First-principles data

crystal, case, method, remark, Ω_rel at q = 0 [Å3]
3C-silicon carbide, "vacancy–S complex (v_{Si}–S_{Si}), at the energy minimum of the migration path", HSE06, not checked against measurements, -2.3